Relaxed structures from a DFT study of Zn on Hf's site near the interface of amorphous HfO2 on amorphous InGa3Zn2O8

They can include metastable forms and reference structures, such as a clean host or a free molecule. Learned potentials proposed many of the starting structures, and made any amorphous part.

A periodic cell (Ga30Hf39In10O160Zn21), relaxed in r2SCAN:
260
Lattice="11 0 0 0 11 0 0 0 25.96" pbc="T T T"
O 6.287 8.378 0.022
Ga 0.866 4.823 0.216
O 0.613 1.298 0.358
Ga 1.82 9.316 0.541
O 4.272 10.968 0.647
O 4.514 5.721 0.729
O 0.59 7.973 0.78
O 3.462 8.437 0.906
Zn 4.761 1.869 0.979
O 10.268 5.798 0.96
In 9.704 2.432 1.075
O 7.689 9.94 1.35
Zn 7.271 0.842 1.722
O 1.836 5.484 1.696
O 7.177 5.852 1.713
Zn 7.089 7.949 1.795
In 9.786 9.812 1.823
O 1.03 10.332 1.906
Ga 1.394 1.28 2.1
O 6.217 2.598 2.134
Zn 5.721 4.55 2.096
Ga 4.508 9.754 2.077
O 3.151 2.007 2.155
Ga 0.508 6.755 2.273
O 9.066 7.766 2.302
O 9.341 0.853 2.447
O 0.581 3.026 2.353
Ga 8.896 5.583 2.523
In 3.469 6.749 2.463
O 8.881 3.701 2.553
Zn 2.639 3.815 2.691
O 5.239 8.062 2.845
O 5.765 0.042 2.965
O 1.704 7.846 3.15
O 4.245 4.874 3.363
O 3.345 10.154 3.451
Zn 7.552 2.831 3.635
O 10.588 5.782 3.565
Zn 4.054 0.996 3.689
Ga 1.507 9.658 3.704
Ga 0.173 4.053 3.87
O 1.183 0.752 4.018
O 10.314 9.634 3.962
O 8.161 6.053 4.261
Ga 6.763 10.645 4.44
In 10.097 0.793 4.471
In 9.083 7.934 4.466
O 1.901 4.243 4.553
Ga 5.482 7.87 4.689
O 7.128 8.881 4.657
O 3.478 6.876 4.836
O 8.028 0.987 4.886
O 10.248 2.947 5.009
O 6.588 3.553 5.084
Ga 3.47 5.03 5.143
O 3.684 1.984 5.235
Ga 7.219 5.178 5.534
O 1.649 9.334 5.56
O 5.901 6.428 5.706
O 5.885 0.262 5.929
In 1.91 1.244 5.983
Ga 2.779 8.025 6.068
Zn 5.061 2.886 6.178
O 4.591 8.694 6.28
O 9.754 7.894 6.427
O 10.846 0.306 6.478
Ga 7.492 1.123 6.732
Zn 0.052 9.291 6.651
Ga 10.432 3.392 6.78
O 4.072 4.527 6.816
Ga 4.767 10.379 7.057
O 10.572 5.147 7.214
O 7.979 5.161 7.229
O 1.024 2.606 7.315
O 3.071 0.036 7.351
Zn 5.659 7.244 7.392
O 9.082 2.297 7.527
O 6.325 2.303 7.557
Ga 9.146 6.59 7.579
O 2.052 7.44 7.648
O 8.356 10.749 7.72
Ga 9.986 0.62 8.122
Zn 0.955 5.886 8.203
O 7.422 7.622 8.2
O 5.829 10.355 8.534
O 0.465 9.826 8.592
In 7.668 3.608 8.682
Ga 4.215 4.689 8.743
Ga 7.485 9.408 8.793
O 4.554 6.699 8.865
Ga 2.252 10.379 8.869
Zn 1.797 2.659 8.994
Zn 5.572 1.438 9.142
O 3.789 2.886 9.089
O 10.26 6.896 9.142
Ga 2.855 7.423 9.388
O 5.99 4.652 9.489
O 2.381 5.503 9.536
O 3.492 9.189 9.53
O 10.077 0.972 9.933
Ga 10.765 8.71 9.938
O 2.038 0.803 9.965
O 8.984 9.29 10.029
O 7.209 2.036 10.098
In 6.372 6.628 10.127
O 8.83 4.227 10.336
O 6.47 8.847 10.472
Ga 9.623 5.845 10.595
O 1.359 7.869 10.567
O 4.854 0.66 10.697
Ga 4.88 9.851 10.669
O 1.283 3.196 10.763
Ga 8.493 1.03 10.905
Zn 0.604 0.45 11.137
In 3.458 2.116 11.116
O 8.215 6.832 11.125
Ga 1.932 4.93 11.368
O 3.622 4.163 11.623
Ga 8.043 8.68 11.603
O 0.027 5.331 11.652
Zn 7.442 3.471 11.751
O 0.067 9.64 11.795
O 5.272 6.654 11.889
In 10.575 3.125 12.075
O 7.887 10.625 12.051
O 8.792 2.189 12.266
O 4.446 9.331 12.374
Ga 4.897 5.04 12.546
Ga 1.11 8.123 12.466
O 2.094 6.422 12.785
O 0.393 1.237 12.926
O 3.213 1.234 12.955
O 6.161 3.841 13.091
Zn 5.721 8.095 13.188
O 7.624 8.237 13.318
O 1.307 3.794 13.377
O 10.575 7.442 13.375
Zn 10.328 10.615 13.365
O 8.385 10.864 13.412
Zn 3.481 10.359 13.564
O 9.671 4.242 13.771
Hf 0.2 5.56 13.846
O 2.05 8.728 14.047
Hf 1.934 2.088 14.166
O 4.24 5.314 14.298
Zn 8.979 7.601 14.519
Zn 7.183 0.915 14.556
Hf 3.119 6.974 14.637
O 4.884 7.929 14.945
O 5.573 1.885 15.038
Hf 5.297 3.836 15.203
O 10.794 10.377 15.198
O 1.595 5.769 15.323
O 2.891 10.962 15.329
O 8.664 2.048 15.378
O 6.065 10.448 15.393
O 3.163 3.017 15.542
O 7.048 4.915 15.627
O 9.982 5.953 15.612
Hf 8.904 4.157 15.683
O 0.795 1.83 15.86
O 8.003 7.982 16.132
Hf 1.41 9.466 16.092
Hf 4.631 0.558 16.345
Hf 10.05 0.976 16.27
Hf 6.128 8.718 16.424
O 2.606 7.749 16.559
O 10.908 8.105 16.809
O 10.946 3.994 16.941
Hf 0.579 6.189 17.037
Hf 1.889 3.028 17.215
O 5.291 3.977 17.211
O 4.619 9.735 17.526
O 5.411 7.137 17.604
O 9.819 10.434 17.636
O 8.432 4.279 17.673
O 5.988 1.133 17.75
Hf 9.034 8.504 17.835
O 1.942 10.225 17.808
O 3.48 1.784 17.881
Hf 6.772 5.524 17.851
O 9.527 1.853 18.012
O 2.12 4.89 18
O 7.25 9.542 18.102
Hf 3.6 8.045 18.39
O 1.029 1.839 18.685
O 8.169 6.808 18.695
Hf 5.253 2.777 18.875
Hf 10.07 3.659 18.869
O 10.709 5.753 18.866
O 1.626 7.541 19.007
Hf 2.621 0.482 19.336
Hf 10.076 0.434 19.372
Hf 6.484 10.987 19.394
O 6.087 4.698 19.521
O 10.082 8.407 19.605
O 3.797 6.42 19.677
O 6.935 2.074 19.872
Hf 1.759 5.65 19.925
O 4.619 0.908 20.029
O 3.308 9.413 20.008
O 8.824 4.502 20.216
O 0.782 10.745 20.219
O 8.378 10.815 20.237
O 0.703 3.946 20.332
O 4.129 3.415 20.45
Hf 9.421 6.462 20.438
Hf 0.904 8.739 20.548
O 9.833 2.107 20.552
O 6.154 9.746 21.037
O 2.344 1.59 21.156
Hf 4.714 5.296 21.2
Hf 7.637 3.266 21.325
O 0.376 6.76 21.276
O 8.044 7.656 21.345
Hf 0.562 2.349 21.547
O 2.634 5.57 21.757
Hf 4.348 9.014 21.855
Hf 8.123 9.585 21.893
Hf 4.186 1.987 22.03
O 6.611 4.872 22.034
O 5.287 7.16 22.018
O 10.274 9.462 21.972
O 2.275 8.407 22.12
O 9.112 5.641 22.437
O 6.206 2.12 22.517
O 4.17 10.93 22.514
O 4.217 3.96 22.917
O 8.667 2.815 23.007
Hf 7.238 6.631 22.956
Hf 1.619 6.73 23.092
O 0.422 0.937 23.234
O 0.46 3.499 23.152
O 8.689 10.742 23.541
O 7.264 8.649 23.562
Hf 10.69 10.148 23.784
Hf 9.616 4.397 23.937
O 3.16 1.693 24.032
O 0.304 8.174 23.963
O 4.284 8.893 24.002
Hf 7.086 2.169 24.415
O 3.103 6.348 24.405
O 0.315 5.772 24.534
O 5.803 5.942 24.478
Hf 3.909 10.83 24.55
O 6.053 0.273 24.667
Hf 1.256 2.177 24.665
O 8.521 6.429 24.716
Hf 4.131 4.467 24.806
O 1.9 10.244 24.93
O 8.036 3.853 25.168
Hf 7.499 9.96 25.192
O 5.409 2.981 25.401
Hf 10.187 7.336 25.414
Hf 4.645 7.438 25.36
O 10.676 3.475 25.536
O 2.328 3.806 25.491
O 9.618 9.388 25.547
Zn 7.183 5.433 25.827
O 8.181 1.205 25.884

A periodic cell (Ga30Hf39In10O160Zn21, charge -1, net moment 1 μB), relaxed in r2SCAN:
260
Lattice="11 0 0 0 11 0 0 0 25.96" pbc="T T T"
O 6.253 8.425 0.026
Ga 0.828 4.832 0.224
O 0.6 1.329 0.364
Ga 1.802 9.337 0.552
O 4.49 5.751 0.741
O 4.268 10.989 0.657
O 0.539 8.024 0.811
O 3.441 8.461 0.924
Zn 4.759 1.891 0.983
O 10.252 5.815 0.967
In 9.691 2.447 1.076
O 7.686 9.975 1.335
Zn 7.262 0.865 1.71
O 1.824 5.52 1.683
O 7.165 5.868 1.718
Zn 7.085 7.977 1.782
In 9.786 9.837 1.813
O 1.033 10.368 1.911
Ga 1.39 1.312 2.107
O 6.223 2.606 2.131
Ga 4.511 9.775 2.086
O 3.149 2.037 2.158
Zn 5.746 4.559 2.161
O 0.586 3.066 2.345
Ga 0.504 6.782 2.278
O 9.051 7.8 2.293
O 9.346 0.873 2.449
O 8.874 3.722 2.548
Ga 8.886 5.604 2.53
In 3.465 6.777 2.474
Zn 2.64 3.851 2.683
O 5.248 8.084 2.849
O 5.764 0.061 2.978
O 1.698 7.868 3.165
O 4.24 4.908 3.364
O 3.341 10.173 3.453
Zn 7.578 2.817 3.645
O 10.582 5.809 3.564
Zn 4.044 1.013 3.691
Ga 1.5 9.684 3.709
Ga 0.187 4.087 3.874
O 1.188 0.78 4.021
O 10.331 9.665 3.955
O 8.158 6.096 4.256
Ga 6.781 10.681 4.447
In 10.108 0.824 4.488
O 1.917 4.296 4.537
In 9.099 7.967 4.46
Ga 5.517 7.883 4.691
O 7.149 8.915 4.652
O 3.5 6.919 4.839
O 8.032 1.048 4.869
O 10.276 2.978 5.009
O 6.535 3.644 4.98
Ga 3.475 5.075 5.15
O 3.677 1.973 5.253
Ga 7.251 5.196 5.547
O 1.681 9.382 5.573
O 5.928 6.449 5.725
O 5.922 0.29 5.944
In 1.923 1.195 6.015
Zn 5.067 2.928 6.122
Ga 2.822 8.077 6.079
O 4.637 8.72 6.277
O 9.804 7.924 6.401
O 10.884 0.324 6.496
Zn 0.083 9.324 6.684
Ga 7.521 1.177 6.753
Ga 10.486 3.443 6.784
O 4.068 4.558 6.819
O 10.722 5.217 7.097
Ga 4.828 10.394 7.068
O 8.096 5.125 7.191
O 1.07 2.62 7.315
O 3.137 0.03 7.401
Zn 5.716 7.284 7.406
O 9.133 2.311 7.456
O 6.34 2.404 7.475
Ga 9.257 6.562 7.518
O 8.415 10.735 7.614
O 2.166 7.477 7.681
Ga 9.982 0.69 8.13
Zn 1.054 5.905 8.206
O 7.491 7.61 8.181
O 0.591 9.816 8.595
O 5.865 10.308 8.556
Ga 4.309 4.713 8.733
Ga 7.563 9.417 8.723
In 7.774 3.569 8.757
O 4.643 6.725 8.901
Ga 2.349 10.375 8.935
Zn 1.917 2.669 8.956
Zn 5.561 1.536 9.09
O 3.889 2.911 9.113
O 10.366 6.942 9.075
O 6.1 4.668 9.447
Ga 2.943 7.443 9.43
O 2.481 5.525 9.56
O 7.41 1.686 9.65
O 3.56 9.213 9.725
O 10.147 1.01 9.941
O 9.393 4.191 9.905
Ga 10.847 8.716 9.906
O 9.062 9.291 9.924
O 2.098 0.826 9.985
In 6.477 6.619 10.128
Ga 9.721 5.867 10.496
O 6.557 8.814 10.467
O 1.42 7.851 10.578
O 4.951 0.738 10.704
O 1.424 3.249 10.721
Ga 5.052 9.925 10.694
Ga 8.474 0.995 10.885
Zn 0.652 0.401 11.138
O 8.33 6.834 11.133
In 3.485 2.104 11.171
Ga 2.019 4.965 11.396
Ga 8.155 8.739 11.525
O 0.058 5.359 11.646
In 10.558 3.163 11.667
O 3.693 4.123 11.709
O 0.066 9.609 11.762
O 5.39 6.535 11.917
O 8.763 2.329 12.067
O 8.203 10.618 12.103
Ga 1.116 8.126 12.466
O 4.954 9.617 12.549
Ga 5.019 4.927 12.631
O 0.203 1.276 12.82
O 2.112 6.394 12.771
O 3.014 1.133 12.932
Zn 5.724 7.914 13.205
Zn 10.057 10.681 13.22
O 7.639 8.393 13.304
O 1.094 3.75 13.351
O 10.6 7.464 13.396
Zn 7.889 3.117 13.487
O 6.137 3.768 13.452
Zn 3.53 10.334 13.584
O 9.36 4.498 13.772
Hf 0.088 5.519 13.818
Zn 7.059 10.332 13.762
O 2.178 8.725 13.953
Hf 1.718 2.042 14.134
O 4.176 5.264 14.3
Hf 3.076 6.903 14.629
Zn 9.042 7.696 14.552
O 8.735 10.749 14.746
O 4.892 7.796 14.947
O 10.984 10.457 15.025
O 5.349 1.898 15.185
O 8.65 2.437 15.27
O 1.513 5.758 15.297
O 5.906 10.303 15.289
Hf 5.138 3.805 15.354
O 2.863 10.925 15.366
O 2.931 3.067 15.497
O 9.982 6.059 15.661
O 0.615 1.814 15.837
Hf 8.87 4.347 15.881
O 6.929 4.996 15.856
Hf 9.771 0.95 16.058
O 7.958 7.99 16.104
Hf 1.43 9.482 16.089
Hf 4.613 0.524 16.337
Hf 6.063 8.633 16.473
O 2.564 7.716 16.553
O 10.896 8.156 16.79
O 10.864 4.05 16.958
Hf 0.598 6.239 17.056
Hf 1.766 3 17.172
O 5.138 4.012 17.365
O 9.766 10.431 17.516
O 4.599 9.662 17.567
O 5.344 7.103 17.66
O 5.921 1.095 17.782
O 8.347 4.277 17.831
Hf 9.002 8.509 17.808
O 1.921 10.166 17.844
O 3.385 1.765 17.862
O 9.449 1.87 17.886
O 2.069 4.857 18
Hf 6.671 5.495 17.953
O 7.214 9.522 18.083
Hf 3.543 8.028 18.417
O 0.926 1.797 18.686
O 8.115 6.813 18.698
Hf 5.158 2.719 18.926
Hf 10.022 3.635 18.889
O 10.674 5.742 18.878
O 1.578 7.501 18.99
Hf 10.072 0.46 19.215
Hf 2.559 0.475 19.335
Hf 6.464 10.961 19.391
O 10.059 8.401 19.574
O 6.102 4.588 19.669
O 3.757 6.387 19.699
O 6.873 2.027 19.889
Hf 1.715 5.608 19.932
O 4.54 0.892 20.04
O 3.245 9.391 20.029
O 0.712 10.735 20.206
O 8.387 10.785 20.169
O 0.673 3.908 20.343
O 8.844 4.505 20.311
Hf 9.389 6.482 20.439
O 9.785 2.078 20.472
O 4.037 3.414 20.485
Hf 0.869 8.738 20.538
O 6.119 9.763 21.041
O 2.275 1.564 21.166
Hf 7.511 3.321 21.28
Hf 4.659 5.294 21.261
O 0.344 6.762 21.276
O 7.996 7.679 21.333
Hf 0.478 2.294 21.528
O 2.581 5.566 21.778
Hf 4.307 9.029 21.867
Hf 8.114 9.61 21.861
O 5.231 7.18 22.025
O 10.252 9.425 21.979
Hf 4.109 1.993 22.053
O 6.56 4.912 22.116
O 2.233 8.42 22.134
O 6.127 2.151 22.519
O 9.086 5.732 22.489
O 4.134 10.943 22.53
O 8.605 2.849 22.944
O 4.163 3.978 22.951
Hf 7.209 6.681 22.979
O 0.398 3.478 23.13
Hf 1.583 6.743 23.1
O 0.388 0.932 23.243
O 7.216 8.702 23.542
O 8.675 10.761 23.518
Hf 10.664 10.14 23.78
Hf 9.592 4.388 23.889
O 3.12 1.702 24.041
O 0.293 8.182 23.991
O 4.248 8.912 24.013
Hf 7.05 2.205 24.391
O 3.066 6.374 24.422
O 0.273 5.777 24.533
O 5.764 5.978 24.496
Hf 3.885 10.845 24.564
O 6.032 0.305 24.663
Hf 1.217 2.194 24.657
Hf 4.098 4.5 24.839
O 8.45 6.533 24.764
O 1.883 10.26 24.942
O 8.003 3.897 25.119
Hf 7.481 9.991 25.174
O 5.384 3.008 25.403
Hf 10.157 7.343 25.426
Hf 4.617 7.464 25.374
O 10.635 3.493 25.525
O 2.29 3.82 25.493
O 9.596 9.413 25.534
Zn 7.154 5.454 25.831
O 8.164 1.249 25.863

A periodic cell (Ga30Hf39In10O160Zn21, charge -2), relaxed in r2SCAN:
260
Lattice="11 0 0 0 11 0 0 0 25.96" pbc="T T T"
O 6.241 8.413 0.026
Ga 0.8 4.826 0.243
O 0.585 1.335 0.373
Ga 1.789 9.332 0.555
O 4.476 5.755 0.735
O 4.253 10.988 0.656
O 0.533 8.012 0.795
O 3.433 8.461 0.923
Zn 4.745 1.89 0.984
O 10.229 5.813 0.981
In 9.665 2.449 1.081
O 7.666 9.977 1.332
Zn 7.246 0.865 1.706
O 1.814 5.524 1.685
O 7.155 5.87 1.723
Zn 7.075 7.981 1.791
In 9.769 9.847 1.815
O 1.019 10.368 1.905
Ga 1.38 1.322 2.11
O 6.218 2.595 2.136
Ga 4.504 9.774 2.086
O 3.141 2.041 2.154
Zn 5.767 4.544 2.197
O 0.58 3.083 2.345
Ga 0.498 6.787 2.278
O 9.048 7.812 2.284
O 9.337 0.876 2.45
Ga 8.88 5.599 2.532
In 3.466 6.773 2.478
O 8.853 3.72 2.552
Zn 2.641 3.853 2.689
O 5.248 8.089 2.847
O 5.757 0.058 2.974
O 1.695 7.875 3.155
O 4.247 4.898 3.359
O 3.333 10.184 3.444
O 10.577 5.816 3.567
Zn 4.051 1.018 3.694
Zn 7.58 2.8 3.664
Ga 1.493 9.692 3.706
Ga 0.198 4.101 3.888
O 10.33 9.672 3.948
O 1.19 0.79 4.012
O 8.148 6.105 4.247
Ga 6.779 10.681 4.443
In 10.114 0.825 4.499
O 1.928 4.32 4.535
In 9.11 7.965 4.461
O 7.159 8.917 4.635
Ga 5.528 7.879 4.694
O 3.526 6.917 4.809
O 8.036 1.047 4.86
O 10.294 2.975 5.009
O 6.536 3.65 4.982
O 3.681 2.026 5.224
Ga 3.505 5.069 5.157
Ga 7.265 5.197 5.555
O 1.69 9.377 5.558
O 5.939 6.449 5.732
O 5.912 0.307 5.923
In 1.938 1.231 6.004
Ga 2.841 8.078 6.049
Zn 5.085 2.915 6.159
O 4.651 8.722 6.266
O 9.827 7.929 6.39
O 10.917 0.332 6.49
Zn 0.107 9.322 6.696
Ga 7.537 1.169 6.752
Ga 10.493 3.454 6.791
O 4.1 4.561 6.822
O 10.743 5.231 7.036
Ga 4.84 10.392 7.067
O 8.13 5.123 7.182
O 1.089 2.641 7.321
O 3.156 0.07 7.367
O 9.149 2.312 7.442
Zn 5.748 7.268 7.427
O 6.373 2.389 7.492
Ga 9.274 6.579 7.528
O 2.204 7.432 7.626
O 8.451 10.745 7.599
Ga 10.011 0.7 8.125
O 7.527 7.615 8.149
Zn 1.086 5.876 8.162
O 5.93 10.343 8.513
O 0.639 9.789 8.578
Ga 7.609 9.41 8.726
In 7.812 3.578 8.767
Ga 4.344 4.702 8.758
O 4.694 6.726 8.934
Ga 2.37 10.406 8.907
Zn 1.956 2.64 8.957
Zn 5.647 1.455 9.111
O 3.944 2.879 9.082
O 10.439 6.912 9.05
O 6.147 4.681 9.44
Ga 2.982 7.442 9.371
O 2.53 5.485 9.483
O 3.621 9.218 9.549
O 7.466 1.723 9.703
O 10.239 1.059 9.916
O 9.491 4.171 9.852
Ga 10.912 8.672 9.902
O 9.121 9.257 9.855
O 2.128 0.816 10.012
In 6.516 6.624 10.195
Ga 9.785 5.842 10.488
O 1.524 7.775 10.549
O 6.596 8.847 10.467
O 4.98 0.689 10.724
O 1.548 3.265 10.733
Ga 5.024 9.871 10.681
Ga 8.575 1.025 10.896
In 3.568 2.16 11.135
O 8.408 6.843 11.061
Zn 0.666 0.295 11.15
Ga 2.103 5.028 11.348
Ga 8.229 8.809 11.535
In 10.691 3.123 11.631
O 3.802 4.214 11.624
O 0.131 5.329 11.64
O 0.142 9.508 11.685
O 5.545 6.517 12.027
O 8.438 10.628 12.031
O 8.877 2.377 12.088
O 4.603 9.367 12.413
Ga 1.171 8.1 12.467
Ga 5.08 4.926 12.695
O 0.277 1.182 12.822
O 2.175 6.388 12.784
O 3.215 1.347 12.963
Zn 5.84 8.066 13.225
O 7.733 8.329 13.24
Zn 7.949 3.26 13.418
O 1.027 3.684 13.417
O 10.65 7.422 13.371
Zn 9.84 10.759 13.357
O 6.105 3.634 13.508
Zn 3.818 10.575 13.573
O 9.287 4.67 13.785
Hf 0.121 5.507 13.828
Hf 1.719 1.945 14.136
O 2.085 8.638 14.1
O 4.166 5.191 14.328
Zn 9.028 7.662 14.46
Hf 3.132 6.895 14.665
O 8.433 10.991 14.896
Zn 6.77 0.709 14.988
O 4.973 7.704 14.951
O 10.918 10.432 15
O 2.752 0.047 15.152
O 5.236 1.732 15.302
O 8.679 2.549 15.286
O 1.551 5.742 15.322
Hf 5.048 3.705 15.381
O 5.484 10.23 15.412
O 2.938 3.049 15.541
O 10.034 6.101 15.706
O 0.606 1.811 15.859
Hf 8.837 4.435 15.879
O 6.872 4.995 15.877
Hf 1.386 9.509 15.905
Hf 9.747 0.932 16.066
O 7.974 7.962 16.075
Hf 6.098 8.61 16.451
Hf 4.216 0.313 16.627
O 2.636 7.704 16.598
O 10.975 8.197 16.807
O 10.841 4.051 16.974
Hf 0.638 6.266 17.058
Hf 1.703 3.021 17.16
O 5.109 3.992 17.374
O 9.841 10.42 17.528
O 2.294 10.374 17.587
O 5.355 7.112 17.662
O 5.796 1.074 17.756
O 8.323 4.284 17.835
Hf 9.045 8.489 17.758
O 3.315 1.851 17.946
O 9.36 1.851 17.903
Hf 6.639 5.476 17.946
O 4.756 9.649 17.863
O 2.057 4.864 18.024
O 7.302 9.561 17.998
Hf 3.554 7.994 18.441
O 0.847 1.828 18.711
O 8.097 6.814 18.675
Hf 5.11 2.704 18.938
Hf 9.988 3.625 18.871
O 10.661 5.741 18.876
O 1.564 7.502 18.997
Hf 9.977 0.457 19.227
Hf 6.37 10.881 19.312
Hf 2.472 0.508 19.372
O 10.036 8.367 19.569
O 6.071 4.553 19.68
O 3.748 6.376 19.71
O 6.809 1.971 19.88
Hf 1.681 5.598 19.936
O 4.449 0.882 20.057
O 3.115 9.381 20.057
O 0.673 10.657 20.05
O 8.302 10.754 20.148
O 8.807 4.493 20.304
O 0.622 3.921 20.363
Hf 9.356 6.476 20.409
O 9.714 2.073 20.51
O 3.985 3.406 20.503
Hf 0.854 8.707 20.55
O 6.051 9.725 21.011
O 2.183 1.558 21.213
Hf 7.48 3.286 21.25
Hf 4.636 5.274 21.275
O 0.314 6.749 21.283
O 7.961 7.674 21.322
Hf 0.402 2.339 21.558
O 2.553 5.563 21.785
Hf 8.059 9.602 21.84
Hf 4.25 9.017 21.868
O 10.219 9.465 21.949
O 5.196 7.169 22.031
Hf 4.063 1.981 22.053
O 6.54 4.894 22.115
O 2.192 8.407 22.178
O 6.084 2.142 22.516
O 9.06 5.733 22.478
O 4.089 10.932 22.532
O 8.563 2.865 22.951
O 4.132 3.972 22.964
Hf 7.184 6.668 22.966
Hf 1.54 6.722 23.11
O 0.361 3.511 23.156
O 0.329 0.947 23.263
O 7.194 8.686 23.542
O 8.628 10.754 23.505
Hf 10.614 10.14 23.767
Hf 9.537 4.413 23.91
O 3.084 1.695 24.048
O 0.22 8.172 23.968
O 4.23 8.911 24.013
Hf 7.021 2.202 24.385
O 3.038 6.373 24.426
O 5.742 5.972 24.49
O 0.244 5.781 24.559
Hf 3.854 10.841 24.568
O 6.003 0.3 24.656
Hf 1.184 2.2 24.665
Hf 4.07 4.5 24.85
O 8.438 6.486 24.758
O 1.858 10.246 24.939
O 7.964 3.884 25.144
Hf 7.45 9.988 25.171
O 5.354 3.002 25.404
Hf 10.123 7.348 25.437
Hf 4.599 7.461 25.371
O 10.6 3.495 25.533
O 2.262 3.82 25.5
O 9.566 9.416 25.533
Zn 7.111 5.45 25.839
O 8.14 1.24 25.854
